First-principles data

amorphous InGaZnO4 with a low mass density of 5.53 g cm⁻³, O atom (bonded to 1 In and 2 Ga; 2.81 Å from the defect) at an O vacancy holding one H (charge +1; as H on metal; the missing O was bonded to 1 In, 1 Ga and 1 Zn; nearest metals Ga at 1.7 Å, Zn at 2.0 Å, In at 2.3 Å, Ga at 2.8 Å and Ga at 3.3 Å) by LAK on r2SCAN geometries (remark: such values missed their lab check; a learned potential made the glass; includes a lasting rearrangement of the glass) → nuclear quadrupole coupling constant C_Q of ¹⁷O 5.77 MHz